yttrium scandium aluminum nitride (YSc2Al2N5) in C2/m, monoclinic by revTPSS (remark: doubtful: it includes the strain energy of another functional's geometry) → energy of mixing from YSc4N5 and YAl4N5 in the C2/m structure 70.86 meV/atom